{"compound": "CaLa2Zn", "space_group": "Immm", "system": "(001) facet, 12.3 Å thick film", "method": "r2SCAN+D3(BJ)", "specific surface energy [J/m²]": 1.14}
{"compound": "Y4SeS2", "space_group": "R-3m", "system": "(11-20) surface, 5.8 Å film", "method": "BEEF-vdW", "remark": "doubtful: it includes the strain energy of another functional's geometry", "specific surface energy [J/m²]": 1.03}
{"compound": "CsK2Au2", "space_group": "Cmc21", "system": "(100) facet, 10.3 Å thick film", "method": "HSE06", "remark": "doubtful: it includes the strain energy of another functional's geometry", "specific surface energy [J/m²]": 0.17}
{"compound": "Mg2Zn3Al2", "space_group": "C2/m", "system": "(110) facet, 11.1 Å thick film", "method": "GGA-PBEsol", "specific surface energy [J/m²]": 0.98}
{"compound": "MgCd2Te3", "space_group": "Cc", "system": "(010) facet, 13.7 Å thick film", "method": "GGA-PBEsol", "specific surface energy [J/m²]": 0.31}
{"compound": "δ′-Ti2N", "system": "(101) facet, 7.4 Å thick film", "method": "LDA", "remark": "doubtful: it includes the strain energy of another functional's geometry", "specific surface energy [J/m²]": 2.81}
{"compound": "ReGa3", "space_group": "P42/mnm", "system": "(100) facet, 9.7 Å thick film", "method": "GGA-PBEsol", "specific surface energy [J/m²]": 1.84}
{"compound": "Ta4Rh", "space_group": "I4/m", "system": "(110) surface, 10.1 Å film", "method": "HSE12+SOC", "remark": "doubtful: it includes the strain energy of another functional's geometry", "specific surface energy [J/m²]": 3.68}